rev-vdW-DF2 predicts that the sublimation 2 Zn(C4H7)2(s) → Zn2C16H28(g) (C4H7 has SMILES [CH-]=C(C)C) (chain structure, space group P21, 16 formula units per primitive cell) (remark: this method missed its lab check on differences between like compounds; this functional's sublimation energies depend on the pseudopotentials) has a static sublimation energy (no vibrations) of 142.6 kJ/mol and a sublimation enthalpy at 298 K (estimated as the static energy minus 2RT) of 137.6 kJ/mol. ωB97X-D3(BJ) predicts that gaseous TaH(CH3O)2Cp2 has a dipole moment of 2.81 D. ωB97X-D3(BJ) predicts that the transition state of the gas-phase ligand metathesis of InCl3 with GeH4 yielding InHCl2 and GeH3Cl (singlet pathway) has a Ge-Cl distance (forming bond) of 2.53 Å and a Ge-Cl Mayer bond order (forming bond) of 0.48. DFT-r2SCAN predicts that a vacancy of O in wurtzite BeO (P63mc) (net spin 0 μB at charge +2 and 1 μB at charge +1) (remark: such barriers missed their lab check, and real ones can be far lower) has a classical capture barrier from the configuration-coordinate curves (electron capture at charge +2) of 2.01 eV, a Marcus capture barrier (electron capture at charge +2) of 1.48 eV, a classical capture barrier from the configuration-coordinate curves (hole capture at charge +1) of 0.18 eV and a Marcus capture barrier (hole capture at charge +1) of 0.16 eV. RPBE predicts that B diffusion along the Σ5 (001) twist grain boundary in fcc Rh (remark: the same calculation in r2SCAN missed its lab check; may depend on the cell's width) has an energy of the interstitial B above the most stable state of B there of 0.00 eV. r2SCAN+rVV10//rev-vdW-DF2 predicts that the reaction Mo(CH2CHCH2)Cp(CO)2* → Mo(CH2CHCH2)Cp(CO)* + CO* on Mo(110) precovered with 9.1 CO per nm² (supercell area of 1.75 nm²) (remark: the same calculation in rev-vdW-DF2 missed its lab check on clean surfaces' barriers; any barrier to entering the layer is left out) has an energy of the transition state relative to the gas-phase reactant of -1.97 eV. DFT-r2SCAN predicts that a Ga atom (neighbours O at 1.80, 1.84, 1.85 and 1.86 Å; nearest metal In at 2.97 Å; 4.5 Å from the defect) at an O vacancy holding one H (charge 0; as H on metal; the missing O was bonded to 2 Ga and 1 Zn; nearest metals Zn at 1.6 Å, Ga at 1.9 Å, Ga at 2.7 Å, Zn at 2.8 Å and Zn at 3.6 Å) in low-density non-crystalline InGaZnO4 (mass density 5.24 g/cm³) (remark: not checked against measurements; a learned potential made the glass; this method's Ga and In couplings were 30 to 70% too small in two measured radicals; the isotropic part lacks core polarization; this form is never the stable one in HSE06) has an isotropic ⁶⁹Ga hyperfine coupling of 51.3 MHz, a principal ⁶⁹Ga hyperfine value (smallest in size) of 48.8 MHz, a principal ⁶⁹Ga hyperfine value (middle in size) of 49.1 MHz and a principal ⁶⁹Ga hyperfine value (largest in size) of 56.0 MHz. DFT-r2SCAN gives Ni segregant at the N-terminated Rh(111)/TiN(111) coincidence interface (1 solute per 1.00 nm², 16:13 surface unit cell match, twist angle 13.9°, TiN strain -0.4% and -0.4%) (remark: this method missed its lab check; an idealized interface, with no sites tried inside the TiN; the host has moments that may be an artifact) a Rice-Wang change in the work of separation per solute atom (negative if embrittling) (solute on the Rh fracture surface) of 0.20 eV and a change in the work of separation per area (solute on the Rh fracture surface) of 0.03 J/m².